Calculated properties

[r2SCAN+rVV10] cubic CdTe(110) deposited on tetragonal CuGaSe2(110): work of separation per unit area = 0.29 J m⁻², closest atomic contact across the interface = 2.69 Å, dipole-induced potential shift at the interface = -0.42 eV
[r2SCAN+rVV10] tetragonal Hf5Te4(110) deposited on orthorhombic Sb2S3(100): closest atomic contact across the interface = 2.44 Å, dipole-induced potential shift at the interface = -1.09 eV
[r2SCAN+rVV10] C2/m Al2O3(100) on Fm-3m Cu(100) (remark: an idealized interface; this method failed its lab check): inverse interfacial capacitance density in the static limit = -0.2 m²/F, interface contribution to EOT (relaxed ions) = -0.1 Å
[r2SCAN with HSE06 band edges] interface between MgAu and β-Ga2O3(001) (remark: this method failed its lab check): n-type SBH = 0.01 eV, p-type SBH = 4.17 eV
[HSE06] Sb in place of Ge at the interface of GeO2 on Ge(111), 1.79×10¹⁴ per cm² (remark: another sort of site lies lower; includes band bending; an idealized interface; this method failed its lab check): electron potential energy step due to the dopant, GeO2 side minus Ge side = -0.44 eV
[HSE06] tetragonal CuGaSe2(110) with a cubic AlAs(110) overlayer, fit 3 (remark: this method missed its lab check): VBM of AlAs relative to CuGaSe2 = -0.07 eV, CBM of AlAs relative to CuGaSe2 = 0.53 eV
[r2SCAN+rVV10 with HSE06 band edges] orthorhombic BeSiN2(010) with a ferroelectric orthorhombic ZrO2(110) overlayer: VBM of ZrO2 relative to BeSiN2 = -1.56 eV, CBM of ZrO2 relative to BeSiN2 = -2.57 eV
[r2SCAN+rVV10] Cmcm VB(010) on P42/nmc HfO2(100) (remark: this method failed a lab check: work of separation): work of separation per unit area = 2.40 J m⁻²
[r2SCAN+rVV10 with HSE06 band edges] Bi(0001) on rutile-structured SiO2(110): n-type SBH = 2.88 eV
[r2SCAN+rVV10] Fm-3m Ni(100) on P2/c YTaO4(11-1): closest atomic contact across the interface = 1.93 Å, dipole-induced potential shift at the interface = 0.82 eV
[r2SCAN+rVV10 with HSE06 band edges] γ-Bi2MoO6(100) with a hexagonal WSe2(0001) overlayer: VBM of WSe2 relative to Bi2MoO6 = 2.57 eV, CBM of WSe2 relative to Bi2MoO6 = 0.94 eV
[r2SCAN+rVV10] cubic YPd3(111) deposited on hexagonal InGaO3(0001) (remark: this method failed a lab check: work of separation): work of separation per unit area = 1.99 J m⁻²
[r2SCAN+rVV10] R-3 NiTiO3(0001) on R-3m Sb2Te3(0001): work of separation per unit area = 0.50 J m⁻², closest atomic contact across the interface = 2.88 Å, dipole-induced potential shift at the interface = 0.40 eV
[r2SCAN+rVV10] rhombohedral Sb2Te3(0001) deposited on tetragonal SrO2(001): work of separation per unit area = 0.35 J m⁻², closest atomic contact across the interface = 3.31 Å, dipole-induced potential shift at the interface = 0.28 eV
[r2SCAN+rVV10 with HSE06 band edges] hexagonal Dy(10-10)/cubic GaAs(100) contact (remark: this method failed a lab check: a barrier's change between two metals on one substrate; 4f levels left out): n-type SBH = 0.70 eV, p-type SBH = 0.61 eV; vs observed: Dy on GaAs: Schottky barrier for electrons 0.85 eV (single crystal, (100) face, n-type, I-V)
[r2SCAN] interface between Ir and Ga2AsP(110): interface energy = 0.67 J m⁻²
[r2SCAN+rVV10] chalcopyrite MgGeAs2(001) deposited on monoclinic Ga2O3(100): work of separation per unit area = 0.83 J m⁻², closest atomic contact across the interface = 2.03 Å, dipole-induced potential shift at the interface = -0.32 eV
[r2SCAN+rVV10 with dielectric-dependent hybrid r2SCAN band edges] SiC(100) (F-43m) with a cubic GaN(100) overlayer, fit 2 (remark: this method missed its lab check): CBM of GaN relative to SiC = 0.41 eV; vs observed: the interface of SiC with GaN: conduction band offset 0.62 eV (in size, on 6H-SiC, type-II)
[r2SCAN with HSE06 band edges] Ru3Mo in contact with a-ZrO2 (remark: a learned potential made the glass; doubtful): p-type SBH = 3.531 eV
[r2SCAN+rVV10] trigonal Sb2Te(0001) deposited on cubic BN(110): closest atomic contact across the interface = 3.45 Å, dipole-induced potential shift at the interface = 0.05 eV
[r2SCAN+rVV10] P4/mbm RbAlF4(001) on R-3m MgCN2(01-12): work of separation per unit area = 0.17 J m⁻², closest atomic contact across the interface = 3.25 Å, dipole-induced potential shift at the interface = 0.17 eV
[r2SCAN+rVV10] cubic SiGe(110) deposited on cubic Si(110): work of separation per unit interface area = 3.48 J m⁻², minimum atom–atom separation across the interface = 2.35 Å, dipole-induced energy shift at the interface = 0.07 eV
[r2SCAN+rVV10] Pm-3m YPd3(111) on Pnma SrCaSn(001) (remark: this method failed a lab check: work of separation): work of separation per unit area = 1.82 J m⁻²
[r2SCAN+rVV10] α-Ta(111) deposited on trigonal Ge2As2Te5(0001): closest atomic contact across the interface = 2.69 Å, dipole-induced potential shift at the interface = -0.73 eV